First-principles data

Calculations on the reaction O-BEt2* + NH3 → O-BEt(NH2)* + C2H6 (co-reactant's ligand exchange; following O-H* + BEt3 → O-BEt2* + C2H6; the grafted B is bonded to one O of the surface) on α-cristobalite SiO$_{2}$(101) with a single-silanol density of 4.9 nm⁻² (cell area 1.63 nm²) with r2SCAN+rVV10 (remark: charges from the smooth valence density) yield a QTAIM charge on the reacting O atom at the transition state of -1.51 e, a QTAIM charge on the reacting B atom at the transition state of 2.12 e, a QTAIM charge on the reacting C atom at the transition state of -0.57 e and a QTAIM charge on the reacting N atom at the transition state of -1.49 e.